First-principles data

At the r²SCAN, of the electrons alone, at long wavelengths level, rhombohedral Re3SnAs6 [#166] shows a linear birefringence of 0.011 and a refr. index of 4.876.
At the isotropic Eliashberg theory in PBEsol level, tetragonal Ti2MoPdCd [#107] shows a superconducting critical temperature Tc from the isotropic Eliashberg equations of 0.0 K.
At the r²SCAN+rVV10 level, hexagonal scandium monosulphide [#194] shows a formation energy per atom of -2.16 eV/atom. In the lab, ScS (NaCl type, Fm-3m) shows a formation enthalpy of -413 kJ/mol (298 K).
At the r2SCAN level, orthorhombic NaCaIBr2 [#63] shows a formation energy per atom of -1.94 eV/atom.
According to r²SCAN+rVV10, monoclinic LuCCl [#12] has a minimum ħω_p over polarizations of 0.41 eV, a solar absorptance of a flat surface of 51 %, a quasi-static Q_LSPR (−ε1/ε2) at 633 nm of 0.00 and a R(633 nm) of 39 %.
At the r2SCAN level, cubic HfTaZn4 [#216] shows a ρ of 11.22 g/cm^3, a cohesion energy of 3.56 eV/atom and an electronic DOS g(EF) of 0.519 per eV per atom.
At the r2SCAN level, orthorhombic VMnGe [#62] shows a ρ of 6.93 g/cm^3, an E_compound − E_competing phases of 30 meV/atom, a cohesion energy of 4.20 eV/atom and an electronic DOS g(EF) of 0.32 per eV per atom.
At the HSE06 level, Sr2Mg3CdAs4 [Cm] shows a computed Eg of 1.81 eV.
According to r²SCAN+D4, orthorhombic Hg2TaOF5 [#38] has a net magnetic moment μ of 0.00 μ_B/atom.
At the r2SCAN level, CaZnOSe [P63mc] shows a computed Kane energy at the minimum direct band gap of 6.84 eV.
At the vdW-DF3-opt2 level, CdPO3 [P-31m] shows a formation energy per atom of -1.66 eV/atom.
According to r2SCAN, tetragonal Nb2GaSb3 [#115] has a net magnetic moment μ of 0.00 μ_B/atom.
At the HSE06 level, cubic Ba2BiAlO6 [#225] shows a volume per atom of 13.3 A^3/atom.
At the HSE06 level, tetragonal LiBiS2 [#141] shows a computed Eg of 1.13 eV.
At the r²SCAN+rVV10 level, orthorhombic ScRhSi [#62] shows a formation energy per atom of -1.18 eV/atom.
According to r2SCAN, orthorhombic Zr3CdAl [#65] has a formation energy per atom of -0.28 eV/atom.
According to r2SCAN, LuOF [P21/c] has a volume per atom of 13.3 A^3/atom.
At the HSE06 level, Cs2AgCl [P4/mmm] shows a computed direct band gap of 1.75 eV.
According to r2SCAN, tetragonal LiH4Cl5 [#82] has a ρ of 1.61 g/cm^3, an E_compound − E_competing phases of 43 meV/atom and a cohesion energy of 2.58 eV/atom.
According to r2SCAN, SmIr3B2 [P6/mmm] (remark: 4f moments left out) has a net magnetic moment μ of 0.00 μ_B/atom.
At the r²SCAN+rVV10 level, orthorhombic Ag3TeI [#59] shows a ρ of 7.77 g/cm^3 and a cohesion energy of 2.78 eV/atom.
At the r2SCAN level, delafossite AuAlO2 [#166] shows a ⟨mh*⟩ (r²SCAN) of 0.54 m₀, a m*_DOS,e of 0.72 m₀, a minimum directional electron effective mass of 0.28 m₀, an effective electron mass mn* in the direction of largest mass of 1.20 m₀, a vertical energy gap from the conduction band edge to the next band up of 4.35 eV and a hole density-of-states effective mass of 2.73 m₀.
According to r2SCAN, cubic zinc dinitrate [#205] has a net magnetic moment μ of 0.00 μ_B/atom.
At the r2SCAN level, tetragonal TiCuH [#129] shows a max. atomic moment of 0.32 μ_B, a volume magnetization μ0M of 0.00 T, an unsigned degree of spin polarisation at EF of 0.0 % and an energy of the lowest non-ferromagnetic order relative to the ferromagnetic state of -7 meV per magnetic atom.
According to r2SCAN, ZnWO4 [P2/c] has an optical permittivity ε_opt of 4.91, a frequency of the lowest Γ-point optical mode of 87 cm^-1, a maximum phonon frequency ω_max at Γ (with NAC) of 901 cm^-1, a mean infrared-active phonon frequency of 212 cm^-1 and a phonon contribution to the static relative permittivity of 12.9.
According to PBEsol, tetragonal CaCoRuAs2 [#119] has a maximum-to-minimum directional resistivity ratio of 2.02, a smallest principal value of the phonon-limited resistivity tensor at 300 K of 31.86 uOhm cm, a ρ(300 K) for 8 nm × 8 nm wire of 43.0 uOhm cm, a τ_Drude(300 K) of 6.9 fs, a DFT-PBEsol intraband plasma frequency of 3.85 eV and an electron-phonon resistivity at 77 K in the Ziman approximation of 9.50 uOhm cm.
At the r²SCAN, averaged at 300 K level, monoclinic TlFeSe2 [#12] shows an average hole effective mass of 1.39 m₀.
According to PBEsol, tetragonal SrIrGe3 [#107] (wavelength: 532, thickness: 10) has a b* value of 2, a C* value in CIELAB colour space of 5, a solar absorptance of a flat surface of 41 %, a luminous transmittance in daylight (10 nm film) of 31 %, a width of the spectral range with hyperbolic behavior of 0.00 eV and a reflectance difference between polarizations at 532 nm of 3 points.
At the r2SCAN level, tetragonal VGeAs [#129] shows a ρ of 7.23 g/cm^3, an E_compound − E_competing phases of 164 meV/atom, a cohesion energy of 4.08 eV/atom and an electronic DOS g(EF) of 0.27 per eV per atom.
According to r²SCAN with the coupling to phonons, hexagonal LaCd2 [#191] has an electronic heat capacity coefficient γel (r2SCAN functional) of 9.93 mJ/(mol K²).
At the r²SCAN+rVV10 with independent particles and HSE06's gap, at long wavelengths level, SeBr2Cl2 [I-42m] shows a long-wavelength birefringence in the independent-particle approximation of 0.167 and an independent-particle refractive index in the long-wavelength limit of 2.35.
At the r²SCAN, from the optical spectrum level, cubic CaMgCd2 [#225] shows a Drude plasma frequency of 6.13 eV.